Q: What does r2SCAN give for rhombohedral Cd4HgSTe4 (11-20) (space group No. 160) (9.0 Å thick film)?
A: The electron affinity is 4.0 eV.

Q: What does r2SCAN give for a titanium-for-tantalum substitution (Ti_{Ta}) (site 3 of 3) in trigonal ZrTa5Al2C4 (space group No. 164) (1 out of 20)?
A: The unit-cell parameter a is 3.126 Å, the c is 19.17 Å, the average distance from the impurity site to the 6 nearest atoms is 2.213 Å and the ΔV_atom/V_atom is -0.232 %.